Simulation summary

Calculations on an O atom (bonded to 2 In and 1 Zn at 1.94 to 2.17 Å) in indium zinc oxide (amorphous, 1 In per 5 Zn) (defect-free, quenched sample 5) with r²SCAN with semicore states (remark: such values missed their lab check; a learned potential made the glass) yield an electric quadrupole coupling constant C_Q of the O-17 nucleus of 3.79 MHz. With r²SCAN with semicore states, we obtain for an O atom (bonded to 1 Ga and 3 Zn at 1.87 to 2.09 Å) (the lower in coupling of 2 such) in amorphous Ga-Zn oxide (Ga:Zn = 1:5) (defect-free, quenched sample 4) (remark: such values missed their lab check; a learned potential made the glass) an electric quadrupole coupling constant C_Q of the O-17 nucleus of 2.22 MHz. Calculations on an O atom (bonded to 3 In and 1 Zn; 3.29 Å from the defect) at an O vacancy (charge 0; the missing O was bonded to 2 In and 1 Ga; nearest metals In at 1.6 Å, Ga at 1.7 Å, In at 2.2 Å, In at 3.1 Å and Zn at 3.5 Å) in non-crystalline In–Ga–Zn oxide with [In]:[Ga]:[Zn] = 3:1:1 with LAK on r²SCAN geometries (remark: such values missed their lab check; a learned potential made the glass) yield an electric quadrupole coupling constant C_Q of the O-17 nucleus of -1.57 MHz. Calculations on an O atom (bonded to 2 In and 1 Zn; 3.92 Å from the defect) at an O vacancy with one H 2.2 Å away (charge -1; as H on metal; the missing O was bonded to 1 In and 3 Zn; the metals nearest to the vacant site are Zn at 1.5 Å, In at 1.9 Å, Zn at 2.4 Å, Zn at 2.5 Å and Zn at 3.7 Å) in amorphous In-Ga-Zn oxide (In:Ga:Zn = 2:1:2) with HSE06 on r²SCAN geometries (remark: such values missed their lab check; a learned potential made the glass; metals trap two of the electrons, and in HSE06 such forms are almost never as stable as charge +1) yield an electric quadrupole coupling constant C_Q of the O-17 nucleus of 6.57 MHz. With LAK on r²SCAN geometries, we obtain for an O atom (bonded to 3 In and 1 Ga at 1.88 to 2.35 Å) in amorphous In-Ga oxide (In:Ga = 3:1) (defect-free, quenched sample 7) (remark: such values missed their lab check; a learned potential made the glass) an electric quadrupole coupling constant C_Q of the O-17 nucleus of 3.53 MHz. With LAK on r²SCAN geometries, we obtain for an O atom (bonded to 3 Ga at 1.80 to 1.92 Å) in Ga2O3 in the amorphous phase (defect-free, quenched sample 5) (remark: such values missed their lab check; a learned potential made the glass) an electric quadrupole coupling constant C_Q of the O-17 nucleus of 4.49 MHz. With LAK on r²SCAN geometries, we obtain for an O atom (bonded to 2 Ga and 1 Zn; 3.50 Å from the defect) at an O vacancy holding one H (charge -1; as H on metal; the missing O was bonded to 3 Ga and 1 Zn; nearest metals Ga at 1.5 Å, Ga at 1.8 Å, Zn at 2.2 Å, Ga at 2.4 Å and Zn at 3.4 Å) in non-crystalline In–Ga–Zn oxide with [In]:[Ga]:[Zn] = 1:4:1 (remark: such values missed their lab check; a learned potential made the glass; it may ionize in a larger cell; metals trap two of the electrons, and in HSE06 such forms are almost never as stable as charge +1) an electric quadrupole coupling constant C_Q of the O-17 nucleus of -4.73 MHz. With DFT-r2SCAN, we obtain for an O atom (neighbours In at 2.10 Å (which has 5 O), In at 2.11 Å (5 O), In at 2.14 Å (5 O); 2.44 Å from the defect) at an O vacancy holding two H (charge 0; as two H on metals; the missing O was bonded to 4 In; nearest metals In at 2.1 Å, In at 2.3 Å, In at 2.4 Å, In at 2.8 Å and Zn at 3.7 Å) in indium zinc oxide (amorphous, 2 In per 1 Zn) (remark: such values missed their lab check; a learned potential made the glass) an electric quadrupole coupling constant C_Q of the O-17 nucleus of 4.80 MHz and an electric-field-gradient (EFG) asymmetry η of 0.55. Calculations on an O atom (bonded to 3 Ga; 2.91 Å from the defect) at an O vacancy with two H 3.5 and 4.1 Å away (charge 0; as two H on metals; the missing O was bonded to 1 In and 2 Ga; the metals nearest to the vacant site are Ga at 2.0 Å, In at 2.0 Å, Ga at 2.3 Å, In at 3.0 Å and In at 3.5 Å) in indium gallium oxide (amorphous, 1 In per 2 Ga) with LAK on r²SCAN geometries (remark: such values missed their lab check; a learned potential made the glass) yield an electric quadrupole coupling constant C_Q of the O-17 nucleus of 5.67 MHz. With DFT-r2SCAN, we obtain for an O atom (bonded to 3 In and 1 Ga; 3.38 Å from the defect) at an O vacancy holding one H (charge +1; as H on metal; the missing O was bonded to 1 In, 2 Ga and 1 Zn; nearest metals Ga at 1.8 Å, Zn at 1.8 Å, In at 2.2 Å, Ga at 2.9 Å and In at 3.7 Å) in amorphous In-Ga-Zn oxide (In:Ga:Zn = 2:1:1) (remark: such values missed their lab check; a learned potential made the glass; the sign means little, as η is near 1) an electric quadrupole coupling constant C_Q of the O-17 nucleus of -3.75 MHz and an electric-field-gradient (EFG) asymmetry η of 0.94. Calculations on an O atom (bonded to 4 In; 3.73 Å from the defect) at an O vacancy holding one H (charge -1; as H on metal; the missing O was bonded to 3 In; nearest metals In at 1.7 Å, In at 1.9 Å, In at 2.2 Å, In at 3.3 Å and In at 3.7 Å) in In2O3 in the amorphous phase with HSE06 on r²SCAN geometries (remark: such values missed their lab check; a learned potential made the glass; the structure isn't a minimum in HSE06; it may ionize in a larger cell; metals trap two of the electrons, and in HSE06 such forms are almost never as stable as charge +1) yield an electric quadrupole coupling constant C_Q of the O-17 nucleus of -1.48 MHz. Calculations on an O atom (bonded to 4 Zn at 1.92 to 2.05 Å) in amorphous In-Ga-Zn oxide (In:Ga:Zn = 2:1:3) (defect-free, quenched sample 6) with LAK on r²SCAN geometries (remark: such values missed their lab check; a learned potential made the glass) yield an electric quadrupole coupling constant C_Q of the O-17 nucleus of 2.43 MHz. With r²SCAN with semicore states, we obtain for an O atom (bonded to 3 Ga and 1 Zn at 1.91 to 2.10 Å) in amorphous Ga-Zn oxide (Ga:Zn = 2:1) (defect-free, quenched sample 3) (remark: such values missed their lab check; a learned potential made the glass; the sign means little, as η is near 1) an electric quadrupole coupling constant C_Q of the O-17 nucleus of 2.72 MHz. Calculations on an O atom (bonded to 2 In and 1 Ga; 3.09 Å from the defect) at an O vacancy with one H 2.2 Å away (charge -1; as H on metal; the missing O was bonded to 1 In, 1 Ga and 1 Zn; the metals nearest to the vacant site are In at 1.6 Å, Ga at 1.7 Å, Zn at 2.5 Å, Zn at 2.7 Å and Ga at 3.7 Å) in InGaZnO4 in the amorphous phase with LAK on r²SCAN geometries (remark: such values missed their lab check; a learned potential made the glass; metals trap two of the electrons, and in HSE06 such forms are almost never as stable as charge +1) yield an electric quadrupole coupling constant C_Q of the O-17 nucleus of 4.52 MHz. With LAK on r²SCAN geometries, we obtain for an O atom (bonded to 4 In; 3.04 Å from the defect) at an O vacancy (charge 0; the missing O was bonded to 3 In; nearest metals In at 1.8 Å, In at 1.9 Å, In at 2.2 Å, Zn at 3.4 Å and Zn at 3.5 Å) in indium zinc oxide (amorphous, 5 In per 1 Zn) (remark: such values missed their lab check; a learned potential made the glass; it may ionize in a larger cell; includes a lasting rearrangement of the glass) an electric quadrupole coupling constant C_Q of the O-17 nucleus of -1.85 MHz. Calculations on an O atom (bonded to 3 Ga; 2.87 Å from the defect) at an O vacancy holding one H (charge +1; as H on metal; the missing O was bonded to 3 Ga; nearest metals Ga at 1.6 Å, Ga at 2.0 Å, Ga at 3.0 Å, Ga at 3.1 Å and Zn at 3.3 Å) in gallium zinc oxide (amorphous, 5 Ga per 1 Zn) with LAK on r²SCAN geometries (remark: such values missed their lab check; a learned potential made the glass; includes a lasting rearrangement of the glass) yield an electric quadrupole coupling constant C_Q of the O-17 nucleus of 5.61 MHz. Calculations on an O atom (bonded to 1 In and 2 Ga at 1.84 to 2.07 Å) in indium gallium oxide (amorphous, 2 In per 1 Ga) (defect-free, quenched sample 6) with LAK on r²SCAN geometries (remark: such values missed their lab check; a learned potential made the glass) yield an electric quadrupole coupling constant C_Q of the O-17 nucleus of 3.64 MHz. With DFT-r2SCAN, we obtain for an O atom (bonded to 3 In and 1 Ga; 3.95 Å from the defect) at interstitial H (charge +1; as a hydroxyl; nearest metals Zn at 2.5 Å, In at 2.8 Å, In at 2.9 Å, In at 3.0 Å and In at 3.0 Å) in amorphous In-Ga-Zn oxide (In:Ga:Zn = 10:1:1) (remark: such values missed their lab check; a learned potential made the glass; the structure isn't a minimum in HSE06; includes a lasting rearrangement of the glass) an electric quadrupole coupling constant C_Q of the O-17 nucleus of -2.50 MHz and an electric-field-gradient (EFG) asymmetry η of 0.67. Calculations on an O atom (bonded to 2 In and 1 Zn; 2.61 Å from the defect) at an O vacancy with one H 2.7 Å away (charge -1; as H on metal; the missing O was bonded to 1 In, 1 Ga and 1 Zn; the metals nearest to the vacant site are Ga at 1.6 Å, Zn at 1.7 Å, In at 2.3 Å, Zn at 3.2 Å and Zn at 3.7 Å) in non-crystalline In–Ga–Zn oxide with [In]:[Ga]:[Zn] = 5:1:6 with HSE06 on r²SCAN geometries (remark: such values missed their lab check; a learned potential made the glass; it may ionize in a larger cell; metals trap two of the electrons, and in HSE06 such forms are almost never as stable as charge +1) yield an electric quadrupole coupling constant C_Q of the O-17 nucleus of 1.98 MHz. Calculations on an O atom (bonded to 1 In and 2 Ga; to 2 In and 1 Ga without the defect; 3.81 Å from the defect) at an O vacancy (charge +2; the missing O was bonded to 1 In, 2 Ga and 1 Zn; nearest metals Zn at 2.2 Å, Ga at 2.3 Å, Ga at 2.3 Å, In at 2.5 Å and Ga at 3.3 Å) in non-crystalline In–Ga–Zn oxide with [In]:[Ga]:[Zn] = 2:3:1 with DFT-r2SCAN (remark: such values missed their lab check; a learned potential made the glass; includes a lasting rearrangement of the glass) yield an electric quadrupole coupling constant C_Q of the O-17 nucleus of -2.88 MHz and an electric-field-gradient (EFG) asymmetry η of 0.44. Calculations on an O atom (bonded to 2 In, 1 Ga and 1 Zn; 3.98 Å from the defect) at interstitial H (charge +1; as a hydroxyl; nearest metals Ga at 2.2 Å, Ga at 2.4 Å, Zn at 2.5 Å, In at 3.0 Å and In at 3.0 Å) in non-crystalline In–Ga–Zn oxide with [In]:[Ga]:[Zn] = 3:2:1 with DFT-r2SCAN (remark: such values missed their lab check; a learned potential made the glass) yield an electric quadrupole coupling constant C_Q of the O-17 nucleus of -2.50 MHz and an electric-field-gradient (EFG) asymmetry η of 0.85. With LAK on r²SCAN geometries, we obtain for an O atom (bonded to 2 Ga and 1 Zn; 3.16 Å from the defect) at interstitial H (charge -1; as a hydroxyl; nearest metals Zn at 2.4 Å, Zn at 2.5 Å, Ga at 2.6 Å, Ga at 2.8 Å and Zn at 3.0 Å) in gallium zinc oxide (amorphous, 1 Ga per 1 Zn) (remark: such values missed their lab check; a learned potential made the glass; metals trap two of the electrons; includes a lasting rearrangement of the glass) an electric quadrupole coupling constant C_Q of the O-17 nucleus of 4.56 MHz. Calculations on an O atom (bonded to 1 In, 1 Ga and 2 Zn; 3.82 Å from the defect) at an O vacancy (charge 0; the missing O was bonded to 2 In, 1 Ga and 1 Zn; nearest metals In at 1.8 Å, Zn at 1.9 Å, In at 2.3 Å, Zn at 3.2 Å and Ga at 3.2 Å) in amorphous In-Ga-Zn oxide (In:Ga:Zn = 1:3:2) with DFT-r2SCAN (remark: such values missed their lab check; a learned potential made the glass; includes a lasting rearrangement of the glass) yield an electric quadrupole coupling constant C_Q of the O-17 nucleus of -2.32 MHz and an electric-field-gradient (EFG) asymmetry η of 0.61. Calculations on an O atom (bonded to 4 In; 3.35 Å from the defect) at interstitial H (charge -1; as H on metal; nearest metals Zn at 1.6 Å, Zn at 1.7 Å, In at 3.3 Å, Zn at 3.5 Å and In at 3.6 Å) in indium zinc oxide (amorphous, 1 In per 1 Zn) with LAK on r²SCAN geometries (remark: such values missed their lab check; a learned potential made the glass; usually not the lowest form at this charge) yield an electric quadrupole coupling constant C_Q of the O-17 nucleus of -2.33 MHz. With DFT-r2SCAN, we obtain for an O atom (bonded to 1 In and 3 Zn; 3.40 Å from the defect) at an O vacancy (charge +2; the missing O was bonded to 1 In and 3 Zn; nearest metals Zn at 2.5 Å, In at 2.8 Å, Zn at 2.9 Å, Zn at 3.0 Å and Zn at 3.1 Å) in amorphous In-Zn oxide (In:Zn = 1:2) (remark: such values missed their lab check; a learned potential made the glass) an electric quadrupole coupling constant C_Q of the O-17 nucleus of 1.95 MHz and an electric-field-gradient (EFG) asymmetry η of 0.56. Calculations on an O atom (bonded to 2 In and 1 Ga; 3.37 Å from the defect) at an O vacancy with one H 2.1 Å away (charge -1; as H on metal; the missing O was bonded to 3 In; the metals nearest to the vacant site are In at 1.8 Å, In at 2.1 Å, In at 2.5 Å, In at 3.7 Å and In at 3.7 Å) in non-crystalline In–Ga–Zn oxide with [In]:[Ga]:[Zn] = 3:1:2 with DFT-r2SCAN (remark: such values missed their lab check; a learned potential made the glass; the structure isn't a minimum in HSE06; it may ionize in a larger cell; metals trap two of the electrons, and in HSE06 such forms are almost never as stable as charge +1) yield an electric quadrupole coupling constant C_Q of the O-17 nucleus of 5.38 MHz and an electric-field-gradient (EFG) asymmetry η of 0.34. With LAK on r²SCAN geometries, we obtain for an O atom (bonded to 1 In and 2 Ga; 3.56 Å from the defect) at interstitial H (charge -1; as a hydroxyl; nearest metals Ga at 2.4 Å, In at 2.7 Å, In at 2.8 Å, Ga at 3.0 Å and Ga at 3.1 Å) in indium gallium oxide (amorphous, 1 In per 1 Ga) (remark: such values missed their lab check; a learned potential made the glass; it may ionize in a larger cell; metals trap two of the electrons, and in HSE06 such forms are almost never as stable as charge +1) an electric quadrupole coupling constant C_Q of the O-17 nucleus of 4.18 MHz. Calculations on an O atom (bonded to 1 In and 2 Ga; 2.22 Å from the defect) at an O vacancy holding one H (charge -1; as H on metal; the missing O was bonded to 1 In and 2 Ga; nearest metals Ga at 1.3 Å, Ga at 1.8 Å, In at 2.4 Å, Ga at 3.1 Å and Ga at 3.6 Å) in indium gallium oxide (amorphous, 1 In per 5 Ga) with HSE06 on r²SCAN geometries (remark: such values missed their lab check; a learned potential made the glass; the structure isn't a minimum in HSE06; it may ionize in a larger cell; metals trap two of the electrons, and in HSE06 such forms are almost never as stable as charge +1) yield an electric quadrupole coupling constant C_Q of the O-17 nucleus of 5.03 MHz. Calculations on an O atom (bonded to 4 Zn; 3.43 Å from the defect) at interstitial H (charge +1; as a hydroxyl; nearest metals Ga at 2.4 Å, Zn at 2.4 Å, Zn at 2.5 Å, Zn at 2.9 Å and Zn at 3.0 Å) in amorphous Ga-Zn oxide (Ga:Zn = 1:2) with LAK on r²SCAN geometries (remark: such values missed their lab check; a learned potential made the glass; includes a lasting rearrangement of the glass; the sign means little, as η is near 1) yield an electric quadrupole coupling constant C_Q of the O-17 nucleus of 1.43 MHz. Calculations on an O atom (bonded to 1 In and 2 Zn at 1.90 to 2.05 Å) in non-crystalline In–Ga–Zn oxide with [In]:[Ga]:[Zn] = 5:1:3 (defect-free, quenched sample 5) with LAK on r²SCAN geometries (remark: such values missed their lab check; a learned potential made the glass) yield an electric quadrupole coupling constant C_Q of the O-17 nucleus of 4.08 MHz. Calculations on an O atom (bonded to 4 In; 3.07 Å from the defect) at an O vacancy with one H 4.0 Å away (charge -1; as H on metal; the missing O was bonded to 4 In; the metals nearest to the vacant site are In at 1.7 Å, In at 1.9 Å, In at 2.0 Å, Zn at 3.7 Å and Ga at 3.8 Å) in non-crystalline In–Ga–Zn oxide with [In]:[Ga]:[Zn] = 4:1:1 with DFT-r2SCAN (remark: such values missed their lab check; a learned potential made the glass; metals trap two of the electrons, and in HSE06 such forms are almost never as stable as charge +1) yield an electric quadrupole coupling constant C_Q of the O-17 nucleus of 2.49 MHz and an electric-field-gradient (EFG) asymmetry η of 0.61.